interstitial H near the interface of amorphous Al2O3 on amorphous InGa3Zn2O8, 0.1 Å into the amorphous InGa3Zn2O8 from interface 2, bonded to 1 O at charge +1, bonded to 1 Ga + 1 In at charge -1 by HISS (remark: one site in one model; shallow levels aren't counted; includes a wider rearrangement of the stack) => thermodynamically stable charge state for all Fermi levels in the gap of amorphous InGa3Zn2O8 1 e